{"compound": "vacant O site with 2 neighboring Hf exchanged for 2 La near the boundary between an amorphous HfO2 film and the underlying amorphous SiO2", "system": "distance from interface 1 into the amorphous HfO2: 2.7 Å", "method": "DFT-HSE06", "remark": "one site in one model; a metastable level; includes a wider rearrangement of the stack; involves a charge at which the stack's own anions bond to each other; this method missed its lab check", "Fermi level above the amorphous HfO2 VBM at which charge states +2 and +1 have equal formation energy [eV]": 1.68}